Calculated properties

reaction Ru(C2H5)Cp(CO)2* → Ru(C2H5)Cp(CO)* + CO* on Ru(10-15) precovered with 4.1 C2H5 per nm², A = 1.69 nm² / RPBE//rev-vdW-DF2 (remark: the reactant is unbound in this method, so this means little) / ETS − EIS, with the adsorbed reactant as initial state: 0.29 eV
tetragonal (P42/nmc) HfO2 with Al on 6.25% of the cation sites, Gd on 6.25% of the cation sites and compensating vacancies on 3.12% of the O sites, stress-free, one quasi-random Hf28Al2Gd2O62 cell / r2SCAN+rVV10 (remark: the tetragonal cell is distorted, and is tetragonal only on average) / mean Born dynamical charge of Al: 3.13 e / mean Born dynamical charge of Hf: 5.15 e / mean Born dynamical charge of Gd: 4.02 e / mean Born dynamical charge of O: -2.56 e
monoclinic hafnium(IV) oxide, complex formed by O-site S and Hf-site Sr (S_O–Sr_Hf), charge +1, spin 1/2, on the O site with 3 Hf at a mean 2.08 Å, about C1 symmetry, nucleus: Sr with 6 O at 2.25 to 2.51 Å and 1 S at 2.74 Å, part of the defect, 2.74 Å from the atom with the most spin / r2SCAN on HSE06 geometries (remark: this charge is never the stable one) / ⁸⁷Sr quadrupole coupling e²Qq/h: 79.6 MHz / atomic spin population (Voronoi partitioning): 0.020 electrons
oxidation of the Ge-H bond of GeH(SiH3)2-H (SiGe cluster model) by H2O2(aq) with HF(aq), one-step oxidation by 1 molar preassociated etchant with 3 added explicit waters / ωB97M-V/C-PCM//B3LYP-D4 (remark: this method missed its lab check; probably too high, as this functional overestimates saddles with a long O-O bond) / ΔG‡ relative to separated reactants for Ge-O bond formation, H-O bond formation, Ge-H bond breaking, O-O bond breaking and H transfer, 25 °C: 156.2 kJ/mol
aqueous cleavage of the Si-H bond of SiH-H at an edge of a ten-atom, H-capped silicon cage mimicking a (100) face, by NH2O⁻, 3 extra explicit H2O, [etchant] = 1 M, associative pathway / LC-ωPBE-D3(BJ)/SMD//B3LYP-D4 (remark: this method missed its lab check; in ωB97M-V/SMD it lies below a neighboring minimum, so is no barrier from that side) / ΔG of TS1 for Si-O bond formation at 25 °C with respect to the separate reactants: 29.5 kJ/mol
monoclinic ZrO2 (space group P21/c), Ti on Zr's site next to a vacancy of O, charge -1, spin 1/2, on the O site with 3 Zr at a mean 2.09 Å, about C1 symmetry, nucleus: Ti with 6 O at 2.04 to 2.40 Å, part of the defect and with the most spin / r2SCAN on HSE06 geometries (remark: not checked against measurements) / e²qQ/h of ⁴⁷Ti: -22.3 MHz
Mo3Si thermal ALD on Mo3Si(110), Si-terminated, Mo((CH3)3CN)2(N(CH3)2)2 dose followed by Si2H6 dose, doses: 10 Pa for 2 s then 100 Pa for 10 s, with 5 s purges / a mean-field microkinetic model on rev-vdW-DF2 (worse than guessing on published processes) (remark: this model missed its lab check; growth from the precursor alone may be false; the model has no sink for the precursor's carbon, so any that stays limits growth; saturation is unsure, as dense layers rebuild the surface; no growth of Mo3Si, with solid Si3N4 favoured; that may be false, as this functional puts deposition too far uphill) / net growth per cycle of molybdenum at a deposition temperature of 200 °C: 0.0054 atoms/nm² / net growth per cycle of silicon at a deposition temperature of 200 °C: 0.011 atoms/nm²
the reaction CH2* → CH* + H* on Al/Rh-terminated RhAl(110) precovered with 5.9 Al(CH3) per nm², 1.01 nm² cell / harmonic transition-state theory on RPBE//rev-vdW-DF2 (remark: an adsorbed state may be short-lived; the surface itself rearranges; only an estimate, as no saddle converged) / log10(k_rev/s⁻¹) at 300 °C, per site at unit coverages: 5.0
(0001) slab in vacuum with 7 cation layers cleaved from bulk wurtzite ZnO (space group P6_3mc), 2×2 cell, with 2 × (OH⁻ added on the positive face and H⁺ added on the negative face), doped with 1 In for Zn and 1 N for O per 36 Å² cell, dopants in the middle layers / PBEsol on r2SCAN+rVV10 geometries (remark: not checked against measurements; sensitive to the arrangement of H; its sign can depend on which middle layer the dopants took) / E_vac offset change vs. undoped film (P+ face minus P− face): -0.35 eV
As_Al near the interface of Al2O3-capped, cation-terminated In0.5Ga0.5As(001), 5.8 Å into the amorphous Al2O3 from interface 1, the upper cation-terminated (001) face of In0.5Ga0.5As against Al2O3, at a site bonded to 5 O / HSE (remark: one site in one model; one charge is only metastable; includes a wider rearrangement of the stack; not converged with the cell's size; this method missed its lab check; includes rebonding) / mass-weighted atomic displacement on charge capture or emission, ΔQ (+1/0): 19.7 amu^½ Å
intermediate in the aqueous oxidation of the Si-H bond of SiH(SiH3)2-H (a cluster model of silicon) by HO2⁻, no further explicit waters, etchant at 1 mol/L, multistep oxidation; at this point: adduct / ωB97M-V/SMD//B3LYP-D4 / bond order (Wiberg) of the Si–H linkage to the departing fragment: 0.73 / IAO atomic charge at the Si centre: 0.42 e / IAO-derived partial atomic charge on the H being displaced: -0.30 e / Wiberg bond index of the newly formed Si–O bond: 0.38
HfZrO4 (space group Pc), N on O's site next to N on O's site, polar orthorhombic phase, Hf and Zr in alternate (001) planes, charge -1, spin 1/2, on the O site with 2 Hf and 1 Zr at a mean 2.11 Å and the O site with 2 Hf and 2 Zr at a mean 2.19 Å, about C1 symmetry, nucleus: O with 2 Zr at 2.02 to 2.22 Å and 1 Hf at 2.11 Å, 2.86 Å from the atom with the most spin / r2SCAN on HSE06 geometries (remark: this charge is never the stable one) / atomic spin population (Voronoi partitioning): 0.022 electrons
carborundum (space group P63mc), Cu_Si at the Si core of the vacancy-type Frank partial dislocation, 4H polytype, b = 1/4[0001], line direction ⟨11-20⟩, fault plane (0001), lowest-energy core found, one defect every 12.3 Å along the line / r²SCAN (remark: this method missed its lab check in Si; the clean core has a lower form, which was corrected for) / Eb to the dislocation (q = -1, Eb > 0 attractive): 2.98 eV / Eb to the dislocation (q = 0, Eb > 0 attractive): 3.12 eV
bare wurtzite ZnO(10-10), ordered monolayer of the thiol C12H10S (R-SH → RS* + H*, R = biphenyl-4-yl, H* on a surface anion), 2.39 molecules/nm², 2 per cell / rev-vdW-DF2 (remark: this kind of calculation missed its lab check; such tilts were far too large) / mean tilt angle θ of the tails relative to the surface normal: 65 deg
bare GaN(10-10), ordered monolayer of the thiol C11H25NS (R-SH → RS* + H*, R = 11-aminoundecyl, H* on a surface anion), 2.43 molecules per nm², 2 per cell / BEEF-vdW on rev-vdW-DF2 geometries (remark: this kind of calculation missed its lab check; such changes were mostly too negative) / coating-induced work function change Δφ from the vacuum level shift under flat-band conditions: -0.58 eV
amorphous In-Ga mixed oxide with a molar In-to-Ga ratio of 1:5, In atom (neighbours O at 2.01, 2.13, 2.14, 2.16 and 2.23 Å; nearest metal In at 3.15 Å), quenched structure 5, no defects / HSE06 ΔSCF on r2SCAN geometries (remark: not checked against measurements; a learned potential made the glass) / In 3d BE shift vs. mean In BE of the defect-free film: 0.10 eV